Calculations on P2Se2O9 (space group Cc) with HSE06 yield a theoretical band gap of 4.40 eV.
With r²SCAN, we obtain for hexagonal Hf₃Rh₂CuAl₃ intermetallic (space group #189) an electrons per atom (filled shells, Al 3p) of 2.4 and a band centre from the Fermi level (filled shells, Al 3p) of -3.23 eV.
Calculations on pyrochlore Dy₂Tc₂O₇ with r²SCAN shifted to the HSE06 gap (remark: 4f levels left out) yield a refractive index at long wavelengths of 2.28, an electronic permittivity of 5.20, a refractive index at 589 nm of 2.38, a Abbe number of 14, an onset of direct absorption at 1 per μm of 3.04 eV and a theoretical onset above band gap of 0.17 eV.
With r²SCAN, we obtain for triclinic Y₃SbO₇ (space group #2) an electrons per atom (filled shells, Y 4d) of 1.1, a band centre from the valence band top (filled shells, Y 4d) of -2.22 eV, an electrons per atom (filled shells, Sb 5s) of 0.7, a band centre from the valence band top (filled shells, Sb 5s) of -7.70 eV, an electrons per atom (filled shells, Sb 5p) of 1.1 and a band centre from the valence band top (filled shells, Sb 5p) of -4.37 eV.